First-principles data

formula  case  method  remark  result
OH-terminated amorphous HfO₂ (6.7 OH nm⁻²)  tris(methylcyclopentadienyl)yttrium adsorbed on a full inhibitor layer of butanethiol (bound by BuSH + OH* → C4H9S* + H2O; 3.3 per nm²), less one molecule per cell,, simulation cell cross-section 1.19 nm²  r²SCAN+rVV10  not checked against measurements; one patch of a glass that a learned potential made  adsorption energy of the intact molecule, negative when bound -1.41 eV
bare TiN(100)  H2 adsorbed on a full inhibitor layer of octylphosphonic acid (bound by OctPO3H2 → PC8H18O3* + ½ H2; 5.0 per nm²), 1.78 nm² cell  r²SCAN+rVV10  -  shortest H–Ti distance between the molecule and the surface (H in the molecule, Ti in the surface) 2.19 Å; net molecular charge in the adsorbed state (Bader partitioning) 0.00 e